First-principles data

C11b tungsten disilicide (001) surface, outermost layer Si, subsurface W
functional: DFT-r2SCAN
displacement of surface silicon atoms away from the middle of the slab: -0.07 Å

Sr4Mn3O10 (100) surface [Cmce], outermost layer a half-occupied layer of O, subsurface 2 O and Sr4Mn3O4
functional: r2SCAN+U
displacement of surface oxygen atoms away from the middle of the slab: -0.28 Å

CdIn2GeAs4 (101) surface [I-42m], outermost layer a half-occupied layer of Cd, subsurface As
functional: r2SCAN+rVV10
displacement of surface cadmium atoms away from the middle of the slab: -0.93 Å

MgScRhO4 (110) surface [Imma], outermost layer a half-occupied layer of Mg, subsurface 2 O
functional: DFT-r2SCAN
displacement of surface magnesium atoms away from the middle of the slab: -0.96 Å

β-Sn [I41/amd], (101) surface, ending in Sn over Sn
functional: DFT-r2SCAN
displacement of surface tin atoms away from the middle of the slab: -0.26 Å

Dy4MgRh (110) surface [F-43m], outermost layer Mg, subsurface Rh, 5 Dy and Dy6Mg2Rh2
functional: DFT-r2SCAN
displacement of surface magnesium atoms away from the middle of the slab: -0.06 Å

magnesium amidoborane monoammoniate (110) surface [P21/c], outermost layer a half-occupied layer of H, subsurface a half-occupied layer of H, HB, 2 H (out of H2B), a half-occupied layer of N2H4, a half-occupied layer of H, a half-occupied layer of N2H4, B (out of H2B), a half-occupied layer of H, 2 H, 2 H, MgN2, a half-occupied layer of H and MgH2
functional: r2SCAN+rVV10
displacement of surface hydrogen atoms away from the middle of the slab: -0.28 Å

C6H12ClCuNO5 [Cc], (010) surface, ending in H over Cl, O, CuCH2, H, OH, N, O, C, C and C2H2
functional: r2SCAN+rVV10
displacement of surface hydrogen atoms away from the middle of the slab: 0.03 Å

L21 Co2VAl (100) surface, outermost layer a half-occupied layer of Co, subsurface VAl
functional: DFT-r2SCAN
displacement of surface cobalt atoms away from the middle of the slab: -0.19 Å

BaAl4S7 [Pmn21], (110) surface, ending in S over Ba
functional: DFT-r2SCAN
displacement of surface sulfur atoms away from the middle of the slab: 0.18 Å

tetragonal scheelite BiVO4 [I41/a], (001) surface, ending in 2 O over BiV
functional: DFT-r2SCAN
displacement of surface oxygen atoms away from the middle of the slab: -0.10 Å

NiV2S4 (100) surface [C2/m], outermost layer a half-occupied layer of Ni, subsurface S
functional: DFT-r2SCAN
displacement of surface nickel atoms away from the middle of the slab: -0.57 Å

NaCl-type mercury telluride (110) surface, outermost layer a half-occupied layer of HgTe, subsurface HgTe
functional: r2SCAN+rVV10
displacement of surface tellurium atoms away from the middle of the slab: -0.07 Å
displacement of surface mercury atoms away from the middle of the slab: -0.38 Å

manganese aluminum germanide (001) surface [Pnma], outermost layer Al, subsurface Ge
functional: DFT-r2SCAN
displacement of surface aluminum atoms away from the middle of the slab: -0.02 Å

SrAuSn2 [Cmcm], (001) surface, ending in SrAuSn2 over SrAuSn2
functional: DFT-r2SCAN
displacement of surface strontium atoms away from the middle of the slab: -0.15 Å
displacement of surface gold atoms away from the middle of the slab: -0.27 Å

Bi4MgO8 (001) surface [P-1], outermost layer a half-occupied layer of Bi, subsurface Bi and O
functional: DFT-r2SCAN
displacement of surface bismuth atoms away from the middle of the slab: -0.40 Å